{"formula": "wurtzite GaN", "case": "pair made of Mn replacing Ga and Al replacing Ga (MnGa–AlGa), charge -1, spin 5/2, about C1 symmetry, nucleus: Ga with 4 N at 1.90 to 1.96 Å, 3.18 Å from the atom with the most spin", "xc": "r²SCAN on HSE06 geometries", "remark": "the isotropic part lacks core polarization; in a test radical the isotropic part was over 25% off the all-electron value", "gallium-69 contact hyperfine constant [MHz]": 10.4, "axial hyperfine coupling constant b of ⁶⁹Ga (with A∥ = a + 2b) [MHz]": 0.53}